First-principles data

compound, symmetry, case, method, average in-plane true stress at 0.8% biaxial strain [GPa], average in-plane true stress at 2% biaxial strain [GPa], average in-plane true stress at 4% biaxial strain [GPa], average in-plane true stress at 6% biaxial strain [GPa], average in-plane true stress at 8% biaxial strain [GPa], average in-plane true stress at 10% biaxial strain [GPa]
Si (elemental silicon), Fd-3m, "under equibiaxial tensile strain in the (100) plane, relaxed along the normal", GGA-PBEsol, 1.32, 3.18, 5.93, 8.24, 10.1, 11.6